Simulation summary

2H-MoSe2 (P63/mmc), Ca on Mo's site; HSE06 hybrid DFT (remark: this charge state isn't settled); Ca–Se nearest-neighbour bond length for charge -3 2.70 Å; off-center displacement of Ca (charge state -3) 0.02 Å